DFT results

Crystal  System  Functional  MBO of the extra H–Al bond between the two reactants  net Hirshfeld charge on the first reactant moiety [e]
association complex formed by HfHCl3 and AlH3 in the gas phase before they exchange ligands to yield HfH2Cl2 and AlH2Cl  in the singlet electronic state  ωB97X-D3(BJ)  0.59  -0.13